First-principles data

compound & system & functional & remark & result \\
\hline
aqueous reaction H15FSi10 (SMILES F[SiH]1[SiH]2[SiH2][SiH]3[SiH2][SiH]([SiH2]2)[SiH2][SiH]1[SiH2]3) + H2O2 → H15FOSi10 (SMILES F[SiH]1O[SiH]2[SiH2][SiH]3[SiH2][SiH]([SiH2]2)[SiH2][SiH]1[SiH2]3) + H2O & 1 M in pure H2O, no dissociation, no explicit solvent waters & ωB97M-V/C-PCM//B3LYP-D4 & checked against only a few measurements & Gibbs energy of reaction at 25 °C -502.4 kJ/mol \\
aqueous reaction between Si(CH3)3(NHSi(NH2)3) and HF yielding Si(CH3)3(NH2) plus SiF(NH2)3 & 1 M in pure H2O, no dissociation, no explicit solvent waters & PBE0-D3(BJ)/SMD//B3LYP-D4 & checked against only a few measurements; the continuum hydrates HF too weakly & Gibbs energy of reaction at 25 °C -83.1 kJ/mol \\
the aqueous reaction H2O2 + GeH(SiH3)3 → H2O + GeH(SiH3)2(OSiH3) & undissociated molecules at 1 mol/L in pure water, no explicit solvent & ωB97M-V/SMD//B3LYP-D4 & checked against only a few measurements & Gibbs energy of reaction at 25 °C -410.6 kJ/mol; electronic energy of reaction -423.3 kJ/mol \\
the aqueous reaction H2O2 + GeF3(GeH3) → H2O + GeF3(OGeH3) & undissociated molecules at 1 mol/L in pure water, no explicit solvent & PBE0-D3(BJ)/SMD//B3LYP-D4 & checked against only a few measurements & Gibbs energy of reaction at 25 °C -316.1 kJ/mol \\
aqueous-phase reaction between HF and GeH(GeH3)2(SiH3) forming GeHF(GeH3)(SiH3) and GeH4 & 1 M in pure H2O, no dissociation, no explicit solvent waters & LC-ωPBE-D3(BJ)/SMD//B3LYP-D4 & checked against only a few measurements; the continuum hydrates HF too weakly & Gibbs energy of reaction at 25 °C -7.9 kJ/mol \\
the aqueous reaction H2O2 + GeF3(OSiH3) → GeF3(OOH) + SiH3(OH) & undissociated molecules at 1 mol/L in pure water, no explicit solvent & LC-ωPBE-D3(BJ)/SMD//B3LYP-D4 & checked against only a few measurements & Gibbs energy of reaction at 25 °C 33.2 kJ/mol \\
the aqueous reaction HF + Ga(OH)2(OGaF2(H2O))(H2O) → GaF3(H2O) + Ga(OH)3(H2O) & undissociated molecules at 1 mol/L in pure water, no explicit solvent & ωB97M-V/C-PCM//B3LYP-D4 & checked against only a few measurements & Gibbs energy of reaction at 25 °C 16.1 kJ/mol \\
aqueous-phase reaction between H2O and Si(GeH3)(SiH3)2(SiH2OH) forming SiH2(OH)2 and SiH(GeH3)(SiH3)2 & 1 M in pure H2O, no dissociation, no explicit solvent waters & PBE0-D3(BJ)/SMD//B3LYP-D4 & checked against only a few measurements & Gibbs energy of reaction at 25 °C -81.2 kJ/mol \\
the aqueous reaction H2O + H8O6Si4 (SMILES O[Si]1(O)O[SiH2]O[SiH2]O[SiH2]O1) → Si(OH)3(OSiH2OSiH2OSiH2OH) & undissociated molecules at 1 mol/L in pure water, no explicit solvent & LC-ωPBE-D3(BJ)/SMD//B3LYP-D4 & checked against only a few measurements & Gibbs energy of reaction at 25 °C 29.2 kJ/mol \\
aqueous-phase reaction between H2O2 and InCl2(SbH2)(H2O) forming H2O and InCl2(OSbH2)(H2O) & 1 M in pure H2O, no dissociation, no explicit solvent waters & ωB97M-V/SMD//B3LYP-D4 & checked against only a few measurements & Gibbs energy of reaction at 25 °C -281.0 kJ/mol; electronic energy of reaction -290.7 kJ/mol \\
aqueous-phase reaction between NH2OH and Si(OH)(NHSiH3)3 forming Si(OH)(ONH2)(NHSiH3)2 and SiH3(NH2) & 1 M in pure H2O, no dissociation, no explicit solvent waters & LC-ωPBE-D3(BJ)/SMD//B3LYP-D4 & checked against only a few measurements & Gibbs energy of reaction at 25 °C -17.0 kJ/mol \\
aqueous HF + B(OH)2(OB(OH)2) reaction that gives BF(OH)2 + B(OH)3 & 1 M in pure H2O, no dissociation, no explicit solvent waters & LC-ωPBE-D3(BJ)/SMD//B3LYP-D4 & ωB97M-V favors borates' fluorination far too much, to judge by measurements; the continuum hydrates HF too weakly & Gibbs energy of reaction at 25 °C -33.2 kJ/mol \\
aqueous-phase reaction between H2O and SiH(GeH3)2(SiH3) forming SiH(OH)(GeH3)(SiH3) and GeH4 & 1 M in pure H2O, no dissociation, no explicit solvent waters & DLPNO-CCSD(T)/CBS//B3LYP-D4 plus ωB97M-V/SMD solvation & checked against only a few measurements & Gibbs energy of reaction at 25 °C -41.5 kJ/mol \\
the aqueous reaction CH6O6Si4 (SMILES C[Si]12O[SiH]3O[SiH](O[SiH](O3)O1)O2) + HF → CH7FO6Si4 (SMILES C[Si]1(F)O[SiH]2O[SiH](O)O[SiH](O2)O1) & undissociated molecules at 1 mol/L in pure water, no explicit solvent & ωB97M-V/SMD//B3LYP-D4 & checked against only a few measurements; the continuum hydrates HF too weakly & Gibbs energy of reaction at 25 °C -74.3 kJ/mol; electronic energy of reaction -106.9 kJ/mol \\
aqueous-phase reaction between H2O2 and Si2H6 forming H2O and SiH3(OSiH3) & 1 M in pure H2O, no dissociation, no explicit solvent waters & r²SCAN-D4/SMD//B3LYP-D4 & checked against only a few measurements & Gibbs energy of reaction at 25 °C -489.2 kJ/mol \\
the aqueous reaction HF + GeH(SiH3)3 → GeF(SiH3)3 + H2 & undissociated molecules at 1 mol/L in pure water, no explicit solvent & LC-ωPBE-D3(BJ)/SMD//B3LYP-D4 & checked against only a few measurements; the continuum hydrates HF too weakly & Gibbs energy of reaction at 25 °C -8.9 kJ/mol \\
aqueous reaction H2O2 + H14OSi9 (SMILES O[Si]12[SiH2][SiH]3[SiH2][SiH]([SiH2][SiH]1[SiH2]3)[SiH2]2) → H2O + H14O2Si9 (SMILES O[Si]12O[SiH2][SiH]3[SiH2][SiH]([SiH2][SiH]1[SiH2]3)[SiH2]2) & 1 M in pure H2O, no dissociation, no explicit solvent waters & r²SCAN-D4/SMD//B3LYP-D4 & checked against only a few measurements & Gibbs energy of reaction at 25 °C -497.2 kJ/mol \\
aqueous reaction CH3C(O)OOH + H14OSi9 (SMILES O[Si]12[SiH2][SiH]3[SiH2][SiH]([SiH2][SiH]1[SiH2]3)[SiH2]2) → CH3COOH + H14O2Si9 (SMILES O[Si]12O[SiH]3[SiH2][SiH]([SiH2][SiH]([SiH2]3)[SiH2]1)[SiH2]2) & 1 M in pure H2O, no dissociation, no explicit solvent waters & DLPNO-CCSD(T)/CBS//B3LYP-D4 plus ωB97M-V/SMD solvation & checked against only a few measurements & Gibbs energy of reaction at 25 °C -512.5 kJ/mol \\
aqueous reaction H2SO4 + Al(OH)2(NHAl(OH)2(H2O))(H2O) → S(O)2(OH)(OAl(OH)2(H2O)) + Al(OH)2(NH2)(H2O) & 1 M in pure H2O, no dissociation, no explicit solvent waters & r²SCAN-D4/SMD//B3LYP-D4 & checked against only a few measurements & Gibbs energy of reaction at 25 °C -85.4 kJ/mol \\
the aqueous reaction HF + Hf(OH)3(OHf(OH)3) → HfF(OH)3 + Hf(OH)4 & undissociated molecules at 1 mol/L in pure water, no explicit solvent & ωB97M-V/C-PCM//B3LYP-D4 & checked against only a few measurements & Gibbs energy of reaction at 25 °C -46.7 kJ/mol \\
aqueous-phase reaction between Br2 and Ge(OH)2(SiH3)2 forming GeBr(OH)2(SiH3) and SiH3Br & 1 M in pure H2O, no dissociation, no explicit solvent waters & PBE0-D3(BJ)/SMD//B3LYP-D4 & checked against only a few measurements & Gibbs energy of reaction at 25 °C -265.5 kJ/mol \\
HF + Zn(OH)(OIn(OH)2(H2O))(H2O)2 = In(OH)3(H2O) + ZnF(OH)(H2O)2 (aqueous, left to right) & 1 M in pure H2O, no dissociation, no explicit solvent waters & DLPNO-CCSD(T)/CBS//B3LYP-D4 plus ωB97M-V/SMD solvation & checked against only a few measurements; the continuum hydrates HF too weakly & Gibbs energy of reaction at 25 °C 4.6 kJ/mol \\
reaction Si(CH3)(OSiH3)3 + H3PO4 → CH4 + Si(OSiH3)3(OP(O)(OH)2) in water & 1 M in pure H2O, no dissociation, no explicit solvent waters & ωB97M-V/SMD//B3LYP-D4 & checked against only a few measurements & Gibbs energy of reaction at 25 °C -88.2 kJ/mol; electronic energy of reaction -104.3 kJ/mol \\
the aqueous reaction HF + SiH2(OH)(SnH3) → SiH2F(OH) + SnH4 & undissociated molecules at 1 mol/L in pure water, no explicit solvent & DLPNO-CCSD(T)/CBS//B3LYP-D4 plus ωB97M-V/SMD solvation & checked against only a few measurements; the continuum hydrates HF too weakly & Gibbs energy of reaction at 25 °C -126.3 kJ/mol \\
aqueous-phase reaction between SiF4 and NH3 forming HF and SiF3(NH2) & 1 M in pure H2O, no dissociation, no explicit solvent waters & ωB97M-V/C-PCM//B3LYP-D4 & checked against only a few measurements & Gibbs energy of reaction at 25 °C 46.8 kJ/mol \\
aqueous-phase reaction between HF and SiCl(OH)2(OSiH3) forming HCl and SiF(OH)2(OSiH3) & 1 M in pure H2O, no dissociation, no explicit solvent waters & DLPNO-CCSD(T)/CBS//B3LYP-D4 plus ωB97M-V/SMD solvation & checked against only a few measurements; the continuum hydrates HF too weakly & Gibbs energy of reaction at 25 °C -45.8 kJ/mol \\
transformation of CH3COOH + Si(OH)2(OSiH3)2 into Si(OH)2(OSiH3)(OC(O)(CH3)) + SiH3(OH) with H2O as the solvent & 1 M in pure H2O, no dissociation, no explicit solvent waters & PBE0-D3(BJ)/SMD//B3LYP-D4 & checked against only a few measurements & Gibbs energy of reaction at 25 °C 30.5 kJ/mol \\
aqueous-phase reaction between HCl and GeCl2(OH)(OGeH3) forming GeH3(OH) and GeCl3(OH) & 1 M in pure H2O, no dissociation, no explicit solvent waters & ωB97M-V/C-PCM//B3LYP-D4 & checked against only a few measurements & Gibbs energy of reaction at 25 °C -14.3 kJ/mol \\
the aqueous reaction H2O2 + H16Si10 (SMILES [SiH2]1[SiH]2[SiH2][SiH]3[SiH2][SiH]1[SiH2][SiH]([SiH2]2)[SiH2]3) → H2O + H16OSi10 (SMILES O[Si]12[SiH2][SiH]3[SiH2][SiH]([SiH2][SiH]([SiH2]3)[SiH2]1)[SiH2]2) & undissociated molecules at 1 mol/L in pure water, no explicit solvent & PBE0-D3(BJ)/SMD//B3LYP-D4 & checked against only a few measurements & Gibbs energy of reaction at 25 °C -389.1 kJ/mol \\
aqueous-phase reaction between HBr and In(OH)2(NH2)(H2O) forming NH3 and InBr(OH)2(H2O) & 1 M in pure H2O, no dissociation, no explicit solvent waters & PBE0-D3(BJ)/SMD//B3LYP-D4 & checked against only a few measurements & Gibbs energy of reaction at 25 °C -71.7 kJ/mol \\
aqueous-phase reaction between NH2OH and SiF2(OH)(OSiH3) forming SiF2(OH)(ONH2) and SiH3(OH) & 1 M in pure H2O, no dissociation, no explicit solvent waters & r²SCAN-D4/SMD//B3LYP-D4 & checked against only a few measurements & Gibbs energy of reaction at 25 °C 18.4 kJ/mol \\
aqueous-phase reaction between HF and Ge(SiH3)3(SiH2OH) forming SiH2F(OH) and GeH(SiH3)3 & 1 M in pure H2O, no dissociation, no explicit solvent waters & DLPNO-CCSD(T)/CBS//B3LYP-D4 plus ωB97M-V/SMD solvation & checked against only a few measurements; the continuum hydrates HF too weakly & Gibbs energy of reaction at 25 °C -119.4 kJ/mol \\